Simulation summary

a dielectric-dependent hybrid + spin-orbit coupling run on SrₓPb₁₋ₓHfO₃ (x = 0.5)/strontium hafnate interface, pseudomorphic on Sr₀.₅Pb₀.₅HfO₃(001) (remark: this method failed a lab check: barrier for electrons) finished: electron barrier from Sr₀.₅Pb₀.₅HfO₃ into SrHfO₃ = 0.953 eV
r2SCAN+rVV10 with HSE06 band edges run on lanthanum oxychloride/platinum disulfide bilayer (remark: this method failed a lab check: barrier for holes) finished: hole barrier from PtS₂ into LaOCl = 1.16 eV
r2SCAN+rVV10 with HSE06 band edges run on MgAl₂Se₄(0001) [R-3m] covered by SrHg(100) [Pm-3m], lattice match 2 (remark: this method failed a lab check: a barrier's change between two metals on one substrate) finished: n-type Schottky barrier = -0.226 eV, p-type Schottky barrier = 2.18 eV
r2SCAN+rVV10 run on molybdenum(110) on lanthanum aluminate (10−14) finished: film–substrate separation = 1.66 angstrom
DFT-r2SCAN run on La2MgNi16 in R3m, (02-21) surface finished: surface energy σ = 1.90 J m⁻²
DFT-r2SCAN run on orthorhombic calcium hafnium oxide finished: r2SCAN electronic dielectric constant = 4.09
HSE06 + spin-orbit coupling run on gallium arsenide/In₀.₁₂₅Al₀.₂₅Ga₀.₆₂₅As interface, pseudomorphic on GaAs(001) finished: electron barrier from GaAs into In₀.₁₂₅Al₀.₂₅Ga₀.₆₂₅As = 0.0959 eV, hole barrier from GaAs into In₀.₁₂₅Al₀.₂₅Ga₀.₆₂₅As = 0.0788 eV, calculated band gap Eg of GaAs = 1.30 eV, calculated band gap Eg of In₀.₁₂₅Al₀.₂₅Ga₀.₆₂₅As = 1.48 eV
r2SCAN+rVV10 run on scandium monosulfide (100) [Fm-3m] deposited on hafnium carbide (100) [Fm-3m] finished: separation work = 1.09 J m⁻², closest atomic contact across the interface = 2.21 angstrom, work function of ScS minus that of HfC = -1.15 eV
HSE06 + spin-orbit coupling run on MgₓZn₁₋ₓO (x = 0.125)/zinc oxide interface, pseudomorphic on GaN(0001) finished: electron barrier from Mg₀.₁₂₅Zn₀.₈₇₅O into ZnO = -0.162 eV, calculated band gap Eg of Mg₀.₁₂₅Zn₀.₈₇₅O = 2.73 eV, calculated band gap Eg of ZnO = 2.46 eV
r2SCAN+rVV10 with HSE06 band edges run on magnesium dititanate (110) [Cmcm] on bismuth vanadate (010) [C2/c] finished: hole barrier from MgTi₂O₅ into BiVO₄ = -0.672 eV, electron barrier from BiVO₄ into MgTi₂O₅ = 0.639 eV
r2SCAN+rVV10 run on barium titanate (100) [P4mm] deposited on lead sulfide (110) [Fm-3m] finished: separation work = 0.888 J m⁻², closest atomic contact across the interface = 2.49 angstrom, potential step due to the interface dipole = 0.303 eV
r2SCAN+rVV10 run on Pt₅Se₄(10-2) [P2₁/c] deposited on Cu₃Al(100) [Pmmn] finished: separation work = 1.76 J m⁻², closest atomic contact across the interface = 2.35 angstrom, work function of Pt₅Se₄ minus that of Cu₃Al = 0.282 eV
r2SCAN+rVV10 with HSE06 band edges run on Fd-3m Ge(111) on I4/mmm Ba2HfS4(001) finished: hole barrier from Ge into Ba₂HfS₄ = 2.13 eV, electron barrier from Ba₂HfS₄ into Ge = 1.18 eV
r2SCAN+rVV10 with HSE06 band edges run on aluminum antimonide (110) [F-43m] on nickel fluoride (110) [P4₂/mnm] finished: hole barrier from AlSb into NiF₂ = 3.78 eV, electron barrier from NiF₂ into AlSb = -0.655 eV
r2SCAN+rVV10 with HSE06 band edges run on strontium cyanamide (01-12) [R-3m] on copper indium sulfide (101) [I-42d], lattice match 3 finished: hole barrier from SrCN₂ into CuInS₂ = -0.136 eV, electron barrier from CuInS₂ into SrCN₂ = 3.08 eV
r2SCAN+rVV10 run on CH/magnesium thioaluminate bilayer finished: binding energy between the layers = 12.6 meV/Å^2, interfacial distance = 2.84 angstrom, interface dipole barrier = 0.0233 eV
r2SCAN+rVV10 with HSE06 band edges run on lithium niobate (11-20) [R3c] covered by TbHg(100) [Pm-3m] (remark: this method failed a lab check: a barrier's change between two metals on one substrate; 4f levels left out) finished: n-type Schottky barrier = 0.460 eV, p-type Schottky barrier = 4.58 eV
HSE06 with r2SCAN's spin-orbit shift run on yttrium oxybromide/germanium selenide bilayer finished: calculated band gap Eg of GeSe = 1.82 eV, calculated band gap Eg of YOBr = 5.89 eV
r2SCAN with HSE06 band edges run on palladium monosilicide/AlGaAs₂(001) (remark: this method failed a lab check: a barrier's change between two contacts on one III–V crystal; this method failed a lab check: a barrier's change between two nitrides or other such compounds on Si or Ge) finished: n-type Schottky barrier = 1.03 eV, p-type Schottky barrier = 0.713 eV
r2SCAN+rVV10 run on nickel chloride (0001) [R-3m] deposited on germanium(111) [Fd-3m] finished: separation work = 0.376 J m⁻², closest atomic contact across the interface = 3.51 angstrom, potential step due to the interface dipole = -0.00680 eV
r2SCAN+rVV10 run on indium monoselenide (0001) [P6₃/mmc] deposited on barium hydride (001) [Pnma] finished: separation work = 0.369 J m⁻², closest atomic contact across the interface = 3.26 angstrom, potential step due to the interface dipole = 0.645 eV
DFT-r2SCAN run on TiN on CdZnTe2(001) finished: interfacial energy = 1.30 J m⁻²
r2SCAN+rVV10 run on Fm-3m Ag(111) on P63/mmc AuSn(0001), fit 3 finished: closest atomic contact across the interface = 2.65 angstrom, work function of Ag minus that of AuSn = -0.120 eV
DFT-r2SCAN run on tantalum disilicide/indium arsenide (100) finished: interfacial energy = 1.48 J m⁻²